{"compound": "O-vacancy defect near the interface of an amorphous Al2O3 film on amorphous InGaZn4O7", "system": "0.2 Å deep in the a-InGaZn4O7 layer measured from interface 2, bonded to 1 Al, 1 In and 1 Zn", "method": "r2SCAN", "remark": "one site in one model; one charge is only metastable; the glass itself may hold the carrier; the same calculation in HSE06 missed its lab check", "(+1/0) charge transition level above the VBM of amorphous InGaZn4O7 [eV]": 1.37}
{"compound": "polar orthorhombic (Pca21) HfO2 with La on 12.5% of the cation sites and Nb on 12.5% of the cation sites", "system": "zero stress, one Hf24La4Nb4O64 SQS supercell, coherent switching path through the t-phase", "method": "r²SCAN+rVV10", "mean anion–cation relative displacement [angstrom]": 0.551, "path-averaged effective charge of an anion [e]": -1.97}
{"compound": "Si3Ge (P-4m2) at a substitutional B doping level of 1.5×10²¹/cm³ (4.17% of Si positions)", "system": "ordered alloy, periodic array of neutral dopants, site beside 4 Si, at the undoped r2SCAN lattice, site symmetry -42m", "method": "r2SCAN", "remark": "the same calculation in HSE06 missed its lab check; another form is close in energy, and other methods may prefer it", "relative spin-orbit correction to the hole conductivity mass (host bands held rigid, equal hole density) [%]": 2}
{"compound": "elemental silicon", "space_group": "Fd-3m", "system": "ordered alloy with C substituting for 1 of 8 Si atoms, cell formula Si7C, SG P-43m, charge 0, shear plane (111), shear direction [11-2], other σ_ij = 0", "method": "PBEsol", "shear stress based on instantaneous area at a shear strain γ of 1.4% [GPa]": 0.82, "shear stress based on instantaneous area at a shear strain γ of 3.5% [GPa]": 1.95, "shear stress based on instantaneous area at a shear strain γ of 7% [GPa]": 3.51, "shear stress based on instantaneous area at a shear strain γ of 10.5% [GPa]": 4.55, "shear stress based on instantaneous area at a shear strain γ of 14% [GPa]": 5.10, "shear stress based on instantaneous area at a shear strain γ of 17.5% [GPa]": 5.53}
{"compound": "aqueous conversion of [Cu(C2H3O2)(H2O)5]⁺ (octahedral, doublet, ligand bound by 1 carboxyl O) to [Cu(C2H3O2)(H2O)4]⁺ (square pyramidal, doublet, ligand bound by 1 carboxyl O)", "system": "balanced by liquid water; ligand, in any protonation state: acetate", "method": "r²SCAN-D4/SMD//B3LYP-D4 with no outer waters", "remark": "not checked against measurements", "standard Gibbs free energy change at 25 °C [kJ/mol]": -0.4}
{"compound": "amorphous-phase InGaZnO4", "system": "O atom (neighbours Ga at 1.85 Å (which has 3 O), Ga at 1.90 Å (4 O), In at 2.19 Å (5 O); 3.07 Å from the defect) at an O vacancy (charge +1; the missing O was bonded to 1 In, 1 Ga and 2 Zn; nearest metals Ga at 1.9 Å, Zn at 2.2 Å, Zn at 2.3 Å, In at 2.5 Å and Zn at 3.3 Å)", "method": "HSE06 on r²SCAN geometries", "remark": "not checked against measurements; a learned potential made the glass; it may ionize in a larger cell; this form is never the stable one in HSE06", "one-third of the trace of the ¹⁷O hyperfine tensor [MHz]": -71.2, "¹⁷O hyperfine principal value (smallest in magnitude) [MHz]": -63.0, "¹⁷O hyperfine principal value (intermediate in magnitude) [MHz]": -63.4, "¹⁷O hyperfine principal value (largest in magnitude) [MHz]": -87.1}
{"compound": "half-Heusler MgCuSb", "system": "DFT-r2SCAN optimised crystal structure", "method": "LAK", "ballistic conductance per unit area across the (001) plane [×10¹⁵ S/m²]": 0.143, "ballistic conductance per unit area across the (110) plane [×10¹⁵ S/m²]": 0.148, "ballistic conductance per unit area across the (111) plane [×10¹⁵ S/m²]": 0.149}
{"compound": "thermal ALD of Al3Sc on Al/Sc-terminated Al3Sc(111) from Sc(acac)3, then AlCl3, then H2", "system": "doses: 10 Pa for 2 s then 100 Pa for 10 s then 100 Pa for 10 s, with 5 s purges, acac: acetylacetonate", "method": "a mean-field microkinetic model on RPBE//rev-vdW-DF2 (worse than guessing on published processes)", "remark": "this model missed its lab check; the model has no sink for the precursor's carbon, so any that stays limits growth; saturation is unsure, as dense layers rebuild the surface; no growth of Al3Sc, with solid ScCl3 favoured; that may be false, as this functional puts deposition too far uphill", "net Al GPC at 100 °C [atoms/nm²]": -0.17, "net Sc GPC at 100 °C [atoms/nm²]": -0.056}